crystal; symmetry; theory; remark; result
UPbO4; Pbcm; hybrid DFT (HSE06); -; "calculated least direct gap 3.33 eV; calculated band gap with spin-orbit coupling 2.92 eV; density 9.19 g/cm³; energy above competing phases -38 meV/atom"
CaZn2As2; P-3m1; hybrid DFT (HSE06); -; "calculated least direct gap 1.28 eV; calculated band gap with spin-orbit coupling 1.17 eV"
inverse spinel Al2NiO4; Imma; r²SCAN+U+rVV10; -; calculated least direct gap 4.03 eV
AuRb4I3; Cmmm; hybrid DFT (HSE06); -; "calculated least direct gap 3.86 eV; calculated band gap with spin-orbit coupling 3.80 eV"
Tl2Sr3O6; Pbam; hybrid DFT (HSE06); -; calculated least direct gap 1.83 eV
calcite-type VBO3; -; hybrid DFT (HSE06); -; "calculated least direct gap 2.90 eV; density 4.08 g/cm³; energy above competing phases -32 meV/atom"
Ga3SmSrO7; Cmm2; hybrid DFT (HSE06); 4f levels left out; "calculated least direct gap 5.00 eV; calculated band gap with spin-orbit coupling 4.99 eV"
SnIn2O5; Pnma; hybrid DFT (HSE06); -; "calculated least direct gap 2.71 eV; calculated band gap with spin-orbit coupling 2.56 eV; density 7.11 g/cm³; energy above competing phases 84 meV/atom"